Calculated properties

Q: What does SevenNet-l3i5 (machine-learned potential) give for CsSrFe4As4 in C2/m?
A: The volume per atom is 20.0 Å3/atom.

Task: estimate the DFT-LDA result for In4TeSeS2 in Pm.
Answer: volume per atom 25.3 Å3/atom